Calculated properties

Within r²SCAN+rVV10, C6H26As2Mn3N8S6 (space group P-1, triclinic) is found to have an elastic constant (C24) of 4.3 GPa, an elastic constant (C25) of -0.7 GPa, an elastic constant (C26) of 3.1 GPa, an elastic constant (C34) of 3.0 GPa, an elastic constant (C35) of -5.6 GPa and an elastic constant (C36) of -0.2 GPa.